Calculated properties

formula, symmetry, theory, mean atomic volume [A^3/atom]
Sc₂In, P6₃/mmc, DFT-PBE, 23.2
L12 trinickel silicide, -, DFT-PBEsol, 10.4